Calculated properties

When Mn12BP23 (space group P1) is calculated with DFT (r2SCAN), the crystal density is 4.67 g/cm^3, the formation energy with respect to competing phases is 113 meV atom⁻¹, the atomization energy per atom is 3.75 eV/atom and the total density of states (TDOS) at E_F is 0.15 per eV per atom.
We ran DFT (r2SCAN) on a (210)-oriented surface of CoIrSi (space group Pnma) (slab: large) and found that its H2O adsorption energy (r2SCAN) is -0.65 eV, its NH3 adsorption energy (r2SCAN) is -1.03 eV and its adsorption energy of H2O relative to that of NH3 at the r²SCAN level is 0.39 eV.
We ran DFT (r2SCAN) on NaAl3 (space group Cmcm) and found that its formation enthalpy is 0.07 eV/atom.
When Va_N[0] in InZr3N5 (space group Cmcm) (N-rich) is calculated with DFT (r2SCAN), the defect formation energy is 1.62 eV.